Computed values

hydroxyl-covered monoclinic ZrO2(-111) with a bridging OH density of 4.5 × 10¹⁴ cm⁻², Br atom (in Br3Zr; bonded to Zr) of the adsorbed product of the step O-H* + ZrBr4 → O-ZrBr3* + HBr, coverage 0.75 per nm² by r²SCAN+rVV10 (remark: the product may have lower forms) => bond length Br-Zr 2.57 Å, height above the adsorbate-free surface's top heavy atom 2.5 Å